First-principles data

Crystal & Symmetry & Functional & Result & experiment \\
\hline
chalcopyrite CdSnP2 & I-42d & PBEsol & elastic constant C33 89.38 GPa; elastic constant C44 41.02 GPa; Poisson's ratio from the Hill-averaged bulk and shear moduli 0.299; polycrystalline longitudinal sound velocity 4.657 km s⁻¹; vt (polycrystal) 2.495 km s⁻¹; Debye characteristic temperature from elastic data 283.3 K & Debye temperature 264 K (chalcopyrite) \\
tetragonal Y₂RhNi & P4/mmm & PBEsol & elastic constant C33 162.8 GPa; elastic constant C44 38.33 GPa; Poisson's ratio from the Hill-averaged bulk and shear moduli 0.339; polycrystalline longitudinal sound velocity 4.582 km s⁻¹; vt (polycrystal) 2.263 km s⁻¹; Debye characteristic temperature from elastic data 283.6 K & - \\
tetragonal Li₂IBr & I-42d & vdW-DF-cx & elastic constant C33 20.93 GPa; elastic constant C44 7.01 GPa; ω_max(Γ) of the simulation cell 378.2 cm^-1; Poisson's ratio from the Hill-averaged bulk and shear moduli 0.375; polycrystalline longitudinal sound velocity 2.737 km s⁻¹; vt (polycrystal) 1.224 km s⁻¹ & - \\
Sn7Si9 & R3m & PBEsol & elastic constant C33 128.0 GPa; elastic constant C44 29.61 GPa; Poisson's ratio from the Hill-averaged bulk and shear moduli 0.286; empirically estimated Vickers hardness 4.592 GPa; polycrystalline longitudinal sound velocity 4.823 km s⁻¹; vt (polycrystal) 2.638 km s⁻¹ & - \\
Sc2CF2 & R-3m & rVV10 & elastic constant C33 48.69 GPa; elastic constant C44 12.17 GPa; Poisson's ratio from the Hill-averaged bulk and shear moduli 0.245 & - \\
trigonal BaLaZn₂Si₂ & P-3m1 & HSE06 & elastic constant C33 99.04 GPa; elastic constant C44 38.77 GPa; Poisson's ratio from the Hill-averaged bulk and shear moduli 0.198; polycrystalline longitudinal sound velocity 4.843 km s⁻¹; vt (polycrystal) 2.974 km s⁻¹; Debye characteristic temperature from elastic data 335.2 K & - \\
Sn3AsO4F3 & R3 & PBEsol & elastic constant C33 47.95 GPa; elastic constant C44 14.23 GPa; Poisson's ratio from the Hill-averaged bulk and shear moduli 0.151; polycrystalline longitudinal sound velocity 2.429 km s⁻¹; vt (polycrystal) 1.558 km s⁻¹; Debye characteristic temperature from elastic data 194.2 K & - \\
hexagonal TaPdGe & P-6m2 & PBEsol & elastic constant C33 314.8 GPa; elastic constant C44 77.76 GPa; Drude plasma energy ħω_p averaged over directions 4.175 eV; in-plane Drude plasma frequency 4.084 eV; Drude plasma energy ħω_p along the c axis 4.352 eV; ρ0λ averaged over transport directions 11.66 10⁻¹⁶ Ω m² & - \\
trigonal Sn₃Ge₃Si₂ & P3m1 & PBEsol & elastic constant C33 130.3 GPa; elastic constant C44 30.05 GPa; Poisson's ratio from the Hill-averaged bulk and shear moduli 0.257; empirically estimated Vickers hardness 5.239 GPa; polycrystalline longitudinal sound velocity 4.611 km s⁻¹; vt (polycrystal) 2.638 km s⁻¹ & - \\
tetragonal HfGeO₄ & I4₁/amd & LDA & elastic constant C33 486.1 GPa; elastic constant C44 94.41 GPa; ω_max(Γ) of the simulation cell 916.6 cm^-1; Poisson's ratio from the Hill-averaged bulk and shear moduli 0.319; polycrystalline longitudinal sound velocity 6.770 km s⁻¹; vt (polycrystal) 3.488 km s⁻¹ & - \\
FrK2F3 & P-3m1 & HSE06 & elastic constant C33 41.58 GPa; elastic constant C44 16.25 GPa; Poisson's ratio from the Hill-averaged bulk and shear moduli 0.274; polycrystalline longitudinal sound velocity 3.236 km s⁻¹; vt (polycrystal) 1.806 km s⁻¹; Debye characteristic temperature from elastic data 211.5 K & - \\
WMoO6 & R3m & AM05 & elastic constant C33 207.8 GPa; elastic constant C44 27.47 GPa; Poisson's ratio from the Hill-averaged bulk and shear moduli 0.380; polycrystalline longitudinal sound velocity 5.836 km s⁻¹; vt (polycrystal) 2.566 km s⁻¹; Debye characteristic temperature from elastic data 357.7 K & - \\
trigonal Nb₂Fe & P-3m1 & PBEsol & elastic constant C33 293.7 GPa; elastic constant C44 94.04 GPa; Poisson's ratio from the Hill-averaged bulk and shear moduli 0.342; polycrystalline longitudinal sound velocity 5.934 km s⁻¹; vt (polycrystal) 2.905 km s⁻¹; Debye characteristic temperature from elastic data 394.6 K & - \\
tetragonal BaPd₂Au₄ & I4/mmm & PBEsol & elastic constant C33 195.2 GPa; elastic constant C44 31.81 GPa; Poisson's ratio from the Hill-averaged bulk and shear moduli 0.364; polycrystalline longitudinal sound velocity 3.454 km s⁻¹; vt (polycrystal) 1.599 km s⁻¹; Debye characteristic temperature from elastic data 200.1 K & - \\
trigonal La₃In₂Ge & P-3m1 & PBEsol & elastic constant C33 99.35 GPa; elastic constant C44 19.74 GPa; Drude plasma energy ħω_p averaged over directions 2.941 eV; in-plane Drude plasma frequency 2.812 eV; Drude plasma energy ħω_p along the c axis 3.183 eV; ρ0λ averaged over transport directions 28.04 10⁻¹⁶ Ω m² & - \\
tetragonal KNa₃Pt₂H₄ & P-4m2 & WC & elastic constant C33 29.30 GPa; elastic constant C44 4.63 GPa; Poisson's ratio from the Hill-averaged bulk and shear moduli 0.333; polycrystalline longitudinal sound velocity 2.720 km s⁻¹; vt (polycrystal) 1.360 km s⁻¹; Debye characteristic temperature from elastic data 172.3 K & - \\
trigonal Sc₃GaAl₂N₆ & P3m1 & PBEsol & elastic constant C33 212.9 GPa; elastic constant C44 64.09 GPa; Poisson's ratio from the Hill-averaged bulk and shear moduli 0.326; polycrystalline longitudinal sound velocity 8.107 km s⁻¹; vt (polycrystal) 4.115 km s⁻¹; Debye characteristic temperature from elastic data 593.0 K & - \\
trigonal MgYAlSi₂ & P3m1 & HSE06 & elastic constant C33 131.9 GPa; elastic constant C44 57.98 GPa; Poisson's ratio from the Hill-averaged bulk and shear moduli 0.213; polycrystalline longitudinal sound velocity 6.845 km s⁻¹; vt (polycrystal) 4.131 km s⁻¹; Debye characteristic temperature from elastic data 491.4 K & - \\
tetragonal LuGe₂TaO₈ & I-4 & PBEsol & elastic constant C33 303.5 GPa; elastic constant C44 67.38 GPa; Poisson's ratio from the Hill-averaged bulk and shear moduli 0.326; polycrystalline longitudinal sound velocity 6.296 km s⁻¹; vt (polycrystal) 3.201 km s⁻¹; Debye characteristic temperature from elastic data 490.2 K & - \\
Ag4Pt2GaSi & P-6m2 & PBEsol & elastic constant C33 165.5 GPa; elastic constant C44 41.62 GPa; Poisson's ratio from the Hill-averaged bulk and shear moduli 0.401; polycrystalline longitudinal sound velocity 3.949 km s⁻¹; vt (polycrystal) 1.608 km s⁻¹; Debye characteristic temperature from elastic data 211.8 K & - \\
Ti2SSeTe2 & P3m1 & r2SCAN+rVV10 & elastic constant C33 39.31 GPa; elastic constant C44 10.15 GPa; Poisson's ratio from the Hill-averaged bulk and shear moduli 0.243 & - \\
tetragonal ScAl₂N₃ & I-4m2 & PBEsol & elastic constant C33 244.5 GPa; elastic constant C44 77.77 GPa; Poisson's ratio from the Hill-averaged bulk and shear moduli 0.329; polycrystalline longitudinal sound velocity 9.020 km s⁻¹; vt (polycrystal) 4.552 km s⁻¹; Debye characteristic temperature from elastic data 669.9 K & - \\
rhombohedral Sc₂Te₃ & R-3c & PBEsol & elastic constant C33 85.98 GPa; elastic constant C44 32.88 GPa; Poisson's ratio from the Hill-averaged bulk and shear moduli 0.295; polycrystalline longitudinal sound velocity 3.960 km s⁻¹; vt (polycrystal) 2.135 km s⁻¹; Debye characteristic temperature from elastic data 230.6 K & - \\
tetragonal Cu₂SnSiP₄ & I-4 & PBEsol & elastic constant C33 122.8 GPa; elastic constant C44 31.85 GPa; Poisson's ratio from the Hill-averaged bulk and shear moduli 0.390 & - \\